Al/Ni-terminated NiAl(110): AlH(N(CH3)2)* -> AlH* + N(CH3)2* by optB88-vdW//rev-vdW-DF2 (remark: the same calculation in rev-vdW-DF2 missed its lab check) -> energy barrier for the surface reaction from the adsorbed initial state 1.05 eV
wurtzite AlN, O_N–V_Al, charge 0, spin 1, about Cs symmetry, nucleus: Al with 4 N at 1.87 to 1.89 Å, 1.87 Å from the atom with the most spin, mean of 2 alike, the lower in isotropic coupling's size of 2 such by HSE (remark: the sign means little, as η is near 1) -> ²⁷Al CQ 2.65 MHz, quadrupolar asymmetry parameter ηQ 0.91
vacancy on an O site in an Ru(0001)/a-SiO2/Ru(0001) stack enriched by 1.1 O atoms per square nanometre, within the amorphous SiO2 layer, d = 3.8 Å from the electrode's outermost plane, interface 1, 2 Si neighbours, 10.5×10¹³ cm^-2 by r²SCAN (remark: one site in one model) -> Bader electrons gained by the electrode from the defect -0.02, shortest distance across the vacancy, Si-Si 2.49 Å
a-Si3N4 with 4.3 NH2/nm² and 4.3 NH/nm², reaction N-H* + Mo(NtBu)2(NMe2)2 → N-Mo(NtBu)2(NMe2)* + HNMe2 (Mo(NtBu)2(NMe2)2 = bis(tert-butylimido)bis(dimethylamido)molybdenum) at a full inhibitor layer of acetic acid (bound by AcOH + NH2* → C2H3O2* + NH3; 4.3 per nm²), less one molecule per cell,, at a gas pressure of 10 Pa, in a 1.16 nm² simulation cell by transition-state theory on optB88-vdW//r2SCAN+rVV10 (remark: not checked against measurements; an unconfirmed saddle; its edge-sharing tetrahedra may be unusually reactive; one patch of a glass that a learned potential made; the separated products may be too high; the slab has a lower form; with estimated vibrations) -> log10 of net reaction events per site per second at 150 °C, disregarding competing reactions -11.9, log10 of net reaction events per site per second at 250 °C, disregarding competing reactions -10.9, log10 of net reaction events per site per second at 350 °C, disregarding competing reactions -10.2